- monoclinic rubidium yttrium uranium telluride (Rb₂YUTe₄) (space group P2/m): r2SCAN+rVV10 U-projected spin moment magnitude from a calculation with spin-orbit coupling 2.69 μB
- orthorhombic Bi₂CoSbO₈ (space group Cmmm): r2SCAN+U Co-projected spin moment magnitude from a calculation with spin-orbit coupling 2.57 μB